DFT results

Q: What does HSE give for ZrCuGeSi (P4/nmm)?
A: The calculated band gap Eg is 0.00 eV.

Q: What does OFR2 give for PdAu3N (Pm-3m)?
A: The DOS near EF (about ±0.2 eV) is 0.176 states/eV per atom.

Task: estimate the r2SCAN+SOC result for Sc2PBi (P63/mmc) (at 1 GPa).
Answer: mean atomic volume 22.3 Å³/atom

Q: What does DD-RSH-CAM give for KAlPH (P63mc) (on the lattice of RbAlPH)?
A: The calculated band gap Eg is 3.59 eV.

Q: What does HSE06+D3(BJ) give for Cu2ThBr6 (P-31m)?
A: The mean atomic volume is 26.7 Å³/atom.

Task: estimate the GGA-PBEsol result for Ga2AlP2As (P-3m1) (at 4.5 GPa).
Answer: volumetric strain -4.244 %

Task: estimate the r²SCAN result for Mg4Co (I4/m).
Answer: formation enthalpy 0.12 eV atom⁻¹

Q: What does CAM-B3LYP+SOC give for Ag2HgSnSTe3 (Cm) (at 6 GPa)?
A: The calculated band gap Eg is 2.87 eV.

Task: estimate the r2SCAN+D3(BJ)-ATM result for Cu3Sn4 (C2/m).
Answer: DOS near EF (about ±0.2 eV) 0.336 states/eV per atom

Q: What does optB88-vdW give for Cu3Ir (I4/mmm)?
A: The mean atomic volume is 12.7 Å³/atom.

Task: estimate the rVV10 result for Nb4ZrS9Te (P3m1).
Answer: lowest optical phonon frequency at Γ (imaginary shown as negative) 17.03 cm-1

Task: estimate the GGA-PBEsol result for RaSr2Se3 (P-3m1).
Answer: formation enthalpy -2.00 eV atom⁻¹